amorphous InGaZnO4, Zn atom (with a share of the trapped electrons; neighbours O at 1.96, 1.98 and 2.18 Å; nearest metal In at 2.78 Å; 4.15 Å from the defect) at interstitial H (charge -1; as a hydroxyl; nearest metals Zn at 2.4 Å, Ga at 2.5 Å, Ga at 2.7 Å, Zn at 2.9 Å and Zn at 2.9 Å); HSE06 on r2SCAN geometries (remark: such values missed their lab check; a learned potential made the glass; it may ionize in a larger cell; metals trap two of the electrons, and in HSE06 such forms are almost never as stable as charge +1); QCC C_Q for Zn-67: 24.2 MHz; electric-field-gradient (EFG) asymmetry η: 0.45
SiOCH, modeled as methylated amorphous SiO2 with 2.8 Si-CH3 and 1.4 OH per nm², reaction C6H15Si* + H2 → C6H16Si + H* at a full inhibitor layer of butyl(dimethylamino)dimethylsilane (bound by SiMe2(nBu)(NMe2) + H* → SiC6H15* + C2H7N; 0.7 per nm²), cell footprint 1.45 nm², gas pressure set to 10 Pa; transition-state theory on HSE06-D3(BJ)//r2SCAN+rVV10 (remark: r2SCAN+rVV10 missed its lab check on layers' densities and losses; one patch of a glass that a learned potential made; the slab may have a lower form); log10 of the site-normalized net reaction rate in s⁻¹ at 150 °C, with competing channels neglected: -28.4; log10 of the site-normalized net reaction rate in s⁻¹ at 250 °C, with competing channels neglected: -22.5; log10 of the site-normalized net reaction rate in s⁻¹ at 350 °C, with competing channels neglected: -18.5; log10 of the site-normalized net reaction rate in s⁻¹ at 450 °C, with competing channels neglected: -15.6